Task: estimate the HSE06 result for Zn3STe2 [Cc, no. 9].
Answer: computed band gap 2.21 eV

Q: What does PBEsol give for Cs2Ti2Te3Se [P1]?
A: The formation energy is -0.93 eV/atom.

Task: estimate the HSE06 result for Rh4NiZn [C2/m, no. 12].
Answer: computed band gap 0.00 eV

Q: What does PBEsol give for the (10-10) face of TiMoSi [P-62m, no. 189] (t_film = 5.9 Å)?
A: The work function is 4.27 eV.

Q: What does AM05 give for a neutral Sn-on-Au antisite in AuSnSb [P3m1] (27-atom cell, from the pure elements) (remark: doubtful: it includes the strain energy of another functional's geometry)?
A: The formation energy is 0.15 eV.

Q: What does BLYP give for the (100) surface of SrMg2Ag4 [I4/mmm] (7.2 Å film) (remark: doubtful)?
A: The density of states within about 0.2 eV of the Fermi level is 0.476 states/eV per atom.

Task: estimate the N12 result for a Ga_Mg center (site 2 of 2) in Mg2ZnWO6 [R3, no. 146] (on 1 of 8 sublattice sites).
Answer: net spin moment of the cell 0.922 μB and largest spin moment on one atom 0.198 μB

Task: estimate the vdW-DF-C09 result for a neutral W vacancy (site 3 of 3) in W3VS7Te [P3m1] (36-atom cell).
Answer: density of states within about 0.4 eV of the Fermi level 0.269 states/eV per atom, spin polarisation near the Fermi level -10.47 %, net spin moment of the cell 1.799 μB and largest spin moment on one atom 0.516 μB

Q: What does HSE06 give for PbBiO2F [P21/m, no. 11]?
A: The lattice constant a is 6.638 Å, the lattice constant b is 3.853 Å, the lattice constant c is 7.793 Å, the density is 8.419 g/cm³, the mean distance to the nearest neighbour is 2.352 Å and the β of the conventional cell is 112.4 °.

Task: estimate the r2SCAN result for an Y_Sc center (site 3 of 4) in Sc5Ga3 [C2/m, no. 12] (on 1 of 20 sublattice sites).
Answer: density of states within about 0.4 eV of the Fermi level 0.790 states/eV per atom

Q: What does r2SCAN give for La3RhPt2In3 [P-62m, no. 189]?
A: The computed band gap is 0.00 eV.

Task: estimate the HSE06 result for the (110) face of RhSn4 [Ccce, no. 68] (t_film = 8.3 Å).
Answer: density of states within about 0.2 eV of the Fermi level 0.369 states/eV per atom

Task: estimate the PBEsol result for TaW6 [R-3, no. 148].
Answer: formation energy -0.05 eV/atom

Task: estimate the PBEsol result for KBr2 [C2/m, no. 12].
Answer: volume 40.5 Å³/atom

Task: estimate the PBEsol result for an O_N center (site 2 of 2) in Hf8Al2C3N3 [P-3m1, no. 164] (on 1 of 9 sublattice sites).
Answer: substitution energy -0.68 eV

Q: What does HSE06 give for the (100) face of SrAuP [I41md, no. 109] (t_film = 4.3 Å)?
A: The computed band gap is 0.64 eV.

Q: What does r2SCAN give for the (11-20) face of Nb4AlGeC2 [P-6m2, no. 187] (t_film = 6.3 Å)?
A: The work function is 3.76 eV.

Q: What does PBEsol+SOC give for Fe substituting for Si in FeSi-type RuSi [P213] (1 in 16)?
A: The net spin moment of the cell is 3.991 μB, the largest spin moment on one atom is 2.855 μB and the largest orbital moment on one atom, in size is 0.059 μB.

Task: estimate the HSE06@PBE result for hexagonal La2O2S.
Answer: computed band gap 4.25 eV

Q: What does r2SCAN give for ZrSnO4 [I41/a]?
A: The volume is 11.5 Å³/atom.

Task: estimate the r2SCAN result for a neutral Sb vacancy in RbLi2SbSe4 [I-42m] (64-atom cell, from the pure elements).
Answer: formation energy 3.05 eV

Task: estimate the HSE06 result for a Ni_Bi (q = 0) center in NiPtBi2O8 [P2/m, no. 10] (24-atom host supercell, chemical potentials taken from the elemental phases) (remark: doubtful: it includes the strain energy of another functional's geometry).
Answer: formation energy 2.86 eV

Q: What does PET-OMat-S (machine-learned potential) give for a Ca_In (q = 0) center in CaInGe [P63/mmc, no. 194] (36-atom host supercell, chemical potentials taken from the elemental phases)?
A: The formation energy is 0.43 eV.

Task: estimate the r2SCAN result for a neutral Mn-on-Y antisite in Y2CrMnO6 [P21/c] (40-atom cell) (remark: not the ground state).
Answer: net spin moment of the cell 32 μB and largest spin moment on one atom 4.305 μB